Simulation summary

| Crystal | Space group | Method | HSE06 electron DOS mass [m_e] |
|---|---|---|---|
| beta-TiAl<sub>2</sub>O<sub>5</sub> | - | HSE06 with spin-orbit coupling where it matters, at 300 K | 2.82 |
| CrLa<sub>2</sub>O<sub>6</sub> | C2/c, no. 15 | HSE06 with spin-orbit coupling where it matters, at 300 K | 6.85 |